Computed values

- splitting of adsorbed O2 into 2 adsorbed oxygen atoms on the ruthenium (0001) surface carrying 5.9 CO species per square nanometer, surface cell area 1.02 nm²: harmonic transition-state theory on r2SCAN+rVV10//rev-vdW-DF2 (remark: the same calculation in rev-vdW-DF2 missed its lab check on clean surfaces' barriers; an adsorbed state may be short-lived; no saddle, as the path falls straight to the products) log10 of the forward rate constant in s⁻¹ (200 °C) 12.1, log10 of the forward rate constant in s⁻¹ (300 °C) 12.2, log10 of the forward rate constant in s⁻¹ (400 °C) 12.3
- *CF2 → *CF + *F over Rh(100): harmonic transition-state theory on r2SCAN+rVV10//rev-vdW-DF2 (remark: the same calculation in rev-vdW-DF2 missed its lab check on barriers) log10 of the forward rate constant in s⁻¹ (200 °C) 10.1, log10 of the forward rate constant in s⁻¹ (300 °C) 10.5, log10 of the forward rate constant in s⁻¹ (400 °C) 10.9, log10 of the backward rate constant in s⁻¹ (300 °C, per site at unit coverages) 1.0
- the reaction Ir(CH2CHCHCH2)(Cp)* → Ir(CH2CHCCH2)(Cp)* + H* on Ir(211) precovered with 7.7 NH per nm², 1.82 nm² cell: harmonic transition-state theory on RPBE//rev-vdW-DF2 (remark: the barrier may be too high, as the path starts above the reactants' lowest state; may be too fast, as any rise to the separated fragments isn't counted; the reactant is unbound in this method, so this means little) log10 of the forward rate constant in s⁻¹ (200 °C) 2.5, log10 of the forward rate constant in s⁻¹ (300 °C) 4.3, log10 of the forward rate constant in s⁻¹ (400 °C) 5.6